According to r²SCAN on r²SCAN+rVV10 geometries, a surface Co atom (bonded to 9 Co, and to Mo of the adsorbate; level with the adsorbate-free surface's top heavy atom) beside reacted Mo(CO)6 (split into C5MoO5 (on Co) and CO (on Co)) on bare Co(0001) (coverage 1.19 per nm²) (remark: other products may be lower) has a Q_Bader of Co (ground state) of -0.03 e, a Co Bader charge (core-hole state, incl. hole charge) of -0.13 e, a m_spin at the Co site (ground state) of 1.85 μB and a m_spin at the Co site (core hole present) of 0.49 μB. According to r²SCAN, Co diffusing by the vacancy mechanism in TiC (titanium monocarbide) (Fm3̄m) (substitutional on the C site, paired with V_C) has a Bader charge of Co in the lowest-energy configuration of -0.91 e, a μ(Co) in the lowest-energy state of 0.0 μB, a relaxation volume Ω_rel of the lowest-energy state of 10.3 Å³, a shortest Co-Ti distance in the lowest-energy state of 2.06 Å and a shortest Co-C distance in the lowest-energy state of 2.18 Å. At the r²SCAN+rVV10 level, one Co atom on free-standing graphene with a V1 defect (single C vacancy) (adatom at its binding site) shows an atoms-in-molecules (AIM) charge on Co of 0.64 e, a Co magnetic moment (Hirshfeld) of 0.45 μB, a net spin moment of 1 μB and a shortest Co-C distance of 1.75 Å. According to r²SCAN, substitutional Co on the Ir sublattice at an anti-phase boundary on (110) in IrAl (Pm3̄m) (R = 1/2[11̄1], after in-plane sliding away from the ideal structure) has a Bader charge of Co at the site nearest the fault plane of -1.06 e, a nearest-neighbour distance of Co at the site closest to the fault plane of 2.507 Å, a cobalt Bader net charge away from the fault (bulk-like site) of -0.95 e, a nearest-neighbor distance of Co far from the fault of 2.531 Å and a relaxation volume Ω_rel in the bulk-like region distant from the fault of -2.9 Å³. At the r²SCAN level, Co diffusing by the vacancy mechanism in Ti₂AlN (P6₃/mmc) (substitutional on the Al site, paired with V_Al) shows a Bader atomic charge of cobalt in the transition-state configuration of -1.25 e, a magnetic moment of Co at the transition state of 1.55 μB, a transition-state relaxation volume of -2.1 Å³, a minimum Co-Ti distance at the transition state of 2.46 Å and a minimum Co-Al distance at the transition state of 2.48 Å. According to r²SCAN, substitutional Co on the Zn site at the (111) intrinsic stacking fault in ZnS (zinc sulphide) (F4̄3m) (net charge 0 e) has a Bader charge of Co at the site nearest the fault plane of 0.97 e, a nearest-neighbour distance of Co at the site closest to the fault plane of 2.302 Å, a cobalt Bader net charge away from the fault (bulk-like site) of 0.96 e, a nearest-neighbor distance of Co far from the fault of 2.301 Å and a relaxation volume Ω_rel in the bulk-like region distant from the fault of -2.1 Å³. At the r²SCAN level, Co replacing W at the peak of the γ-surface path for a 1/2[11̄1] displacement on (110) in W (tungsten) (Im3̄m) shows a Bader charge of Co at the site nearest the fault plane of -0.20 e, a nearest-neighbour distance of Co at the site closest to the fault plane of 2.638 Å, a cobalt Bader net charge away from the fault (bulk-like site) of -0.10 e, a nearest-neighbor distance of Co far from the fault of 2.734 Å and a relaxation volume Ω_rel in the bulk-like region distant from the fault of -3.4 Å³. At the r²SCAN on r²SCAN+rVV10 geometries level, a Co atom (in C10H10Co2O4; bonded to 4 C, and to 3 Rh of the surface) of reacted dicobalt hexacarbonyl tert-butylacetylene (split into C10H10Co2O4 (on Rh) and 2 × CO (on Rh)) on bare Rh(111) slab (θ = 1.01 nm⁻²) (remark: other products may be lower) shows a Q_Bader of Co (ground state) of 0.52 e, a Co Bader charge (core-hole state, incl. hole charge) of 0.36 e and an increase in the adsorbate's Bader electron population with the core hole (an overestimate of the charge transfer) of 1.01. At the r²SCAN level, interstitial Co in WN (Pm-3m) shows a partial charge on cobalt from Bader analysis of 1.13 e, a Co magnetic moment of 0.0 μB, an Ω_rel of 6.8 Å³ and a minimum Co-N distance of 1.97 Å. At the r²SCAN level, interstitial Co in Ti₂AlC (P6₃/mmc) shows a partial charge on cobalt from Bader analysis of -2.72 e, a Co magnetic moment of 1.24 μB, an Ω_rel of 7.5 Å³, a minimum Co-Al distance of 2.24 Å and a minimum Co-Ti distance of 2.60 Å. At the r²SCAN level, diffusion of interstitial Co in TiTaN₂ (I4₁/amd) (ordered alloy) shows a Bader charge of Co in the lowest-energy configuration of 0.14 e, a μ(Co) in the lowest-energy state of 0.0 μB, a relaxation volume Ω_rel of the lowest-energy state of 16.0 Å³, a shortest Co-N distance in the lowest-energy state of 1.86 Å and a shortest Co-Ti distance in the lowest-energy state of 2.09 Å. At the r²SCAN level, Co diffusing by the vacancy mechanism in NiAl (nickel monoaluminide) (Pm3̄m) (substitutional on the Al site, paired with V_Al) shows a Bader atomic charge of cobalt in the transition-state configuration of -1.68 e, a magnetic moment of Co at the transition state of 1.22 μB, a transition-state relaxation volume of -2.8 Å³, a minimum Co-Al distance at the transition state of 2.31 Å and a minimum Co-Ni distance at the transition state of 2.37 Å. At the r²SCAN level, Co migration by the vacancy mechanism in TaN (P-6m2) (on N's site, paired with a vacancy of N) shows a Bader atomic charge of cobalt in the transition-state configuration of -1.07 e, a magnetic moment of Co at the transition state of 0.0 μB, a transition-state relaxation volume of 11.2 Å³ and a minimum Co-Ta distance at the transition state of 2.24 Å. According to r²SCAN on r²SCAN+rVV10 geometries, a surface Co atom (bonded to 7 Si, and to Si of the adsorbate; 0.5 Å below the adsorbate-free surface's top heavy atom) beside reacted SiH3Cl (split into SiH3 (on Co and Si) and Cl (on Co and Si)) on CoSi₂(111) without adsorbates, its outer trilayer consisting of one Co plane between two Si planes (θ = 0.91 nm⁻²) (remark: other products may be lower) has a Q_Bader of Co (ground state) of -1.21 e and a Co Bader charge (core-hole state, incl. hole charge) of -0.89 e. At the r²SCAN level, Co diffusing by the vacancy mechanism in MoN (molybdenum mononitride) (Pnma) (Mo-site substitution plus Mo vacancy, b < c < a cell convention) shows a Bader atomic charge of cobalt in the transition-state configuration of 0.87 e, a magnetic moment of Co at the transition state of 1.79 μB, a transition-state relaxation volume of -3.9 Å³, a minimum Co-N distance at the transition state of 2.03 Å and a minimum Co-Mo distance at the transition state of 2.45 Å. According to r²SCAN, Co diffusing by the vacancy mechanism in RuAl (ruthenium aluminide) (Pm3̄m) (substitutional on the Ru site, paired with V_Ru) has a Bader charge of Co in the lowest-energy configuration of -1.26 e, a μ(Co) in the lowest-energy state of 0.3 μB, a relaxation volume Ω_rel of the lowest-energy state of -4.9 Å³, a shortest Co-Al distance in the lowest-energy state of 2.55 Å and a shortest Co-Ru distance in the lowest-energy state of 2.96 Å.